DFT results

Au2CaSnSe2Te2 (C2, monoclinic) by DFT-HSE06 (remark: doubtful: the cells may differ in a second way, such as a distortion that only some of them made, so their differences needn't come from the stated change) -> calculated direct band gap 2.292 eV
Ba2CdSe2F2 (P-4m2, tetragonal) by DFT (LDA) -> calculated direct band gap 1.684 eV
SnSiO4 (Pnc2) by DD-PBE0 -> calculated direct band gap 5.386 eV
Pb3Zr2SnO9 (P3m1) by DFT-HSE06 -> calculated direct band gap 4.198 eV